First-principles data

We ran r2SCAN+rVV10 on adsorbed TiBr4 on bare Ru(0001) (undissociated, 0.99 molecules/nm²) (remark: partly dissociated, with a bond stretched by over 18%) and found that its shortest bond from adsorbate Ti to surface Ru is 2.38 Å, its shortest bond from adsorbate Br to surface Ru is 2.62 Å and its largest change in Br-Ti bond length on adsorption is 0.550 Å.